DFT results

LDA predicts that monoclinic Hf-Ti-Ni compound HfTiNi2 (P21/m) has a density of states within about 0.2 eV of the Fermi energy of 0.737 states/eV per atom.
r2SCAN predicts that rhombohedral Ti-Ni compound Ti6Ni7(10-11) surface (R-3m) (slab thickness = 12.1 Å) has a work function of 4.01 eV.
PBEsol predicts that tetragonal ZnAgAsO4 (I-4) has a shear modulus (VRH average) of 15.75 GPa, a Young's modulus (Voigt–Reuss–Hill average) of 42.57 GPa, an elastic constant C11 of 80.01 GPa, an elastic constant C12 of 60.41 GPa and an elastic constant C13 of 39.36 GPa.
LDA predicts that the point defect Au_Cu in monoclinic Co-Ag-Cu compound CoAg2Cu (Cm) (substituted fraction x = 1/9) has a density of states within about 0.4 eV of the Fermi energy of 0.766 states/eV per atom, a spin polarisation in the vicinity of the Fermi level of -61.31 %, a cell spin magnetic moment of 14.92 μ_B and a largest single-site spin moment (m_max) of 1.687 μ_B.
MS-PBEl gives the point defect Cd_Ga (site 1 of 2) in rhombohedral scandium indium gallium nitride (ScIn2Ga2N5) (R3m) (substituted fraction x = 1/6) a cell spin magnetic moment of 0.996 μ_B and a largest single-site spin moment (m_max) of 0.351 μ_B.
HSE06 predicts that the (010) surface of CrMoAs2 (Pmc21) (12.5 Å film) has a density of states within about 0.2 eV of the Fermi energy of 0.391 states/eV per atom.
WC gives tetragonal Al2SiS (I-42d) a conduction-band effective mass of 0.33 m₀.
PBEsol gives the point defect Bi_S (next to 4 Cd) in monoclinic cadmium mercury sulfide (Cd5HgS6) (P2) (substituted fraction x = 1/12) a substitution energy of 2.75 eV.
PBEsol gives cubic W-Mn-Ga compound WMn2Ga(110) surface (Fm-3m) (slab thickness = 4.1 Å) a density of states within about 0.2 eV of the Fermi energy of 0.941 states/eV per atom, a spin polarisation in the vicinity of the Fermi level of -9.14 % and a largest single-site spin moment (m_max) of 1.839 μ_B.
HSE06 gives a sheet of SrGe2P2 (R-3m) (2 layers) a VBM depth below vacuum of 4.04 eV.
optB86b-vdW predicts that the point defect Ga_Si in orthorhombic InCuSiO4 (Imma) (substituted fraction x = 1/6) (remark: doubtful: it includes the strain energy of another functional's geometry) has a substitution energy of 2.45 eV.
r2SCAN+D3(BJ) gives Nb3V3Mo6Si4 (P1) a formation energy from the elements of -0.48 eV per atom.